1. cubic Co (111) (No. 225), 12.0 Å thin film: PET-OMat-S (machine-learned potential) surface energy per unit area 2.06 J/m²; vs measured: Co (Fm-3m): mean surface energy 1.95 J/m² (solid at melting point)
2. wurtzite AlAs (112̄0) (No. 186), 8.0 Å thin film: DFT (PBEsol) surface energy per unit area 0.73 J/m²